Calculated properties

Within LDA, rhombohedral ZnZr2N (R3m) (same cell size and shape as MgZr2N) is found to have a computed bandgap energy of 0.0 eV. cubic ordered Ba0.5Sr0.5Si2 (F-43m) (same cell size and shape as BaSrAl4) was studied in GGA-PBEsol (remark: doubtful: the gap is so narrow that the bands may be crossed or inverted), where its computed bandgap energy equals 0.1 eV.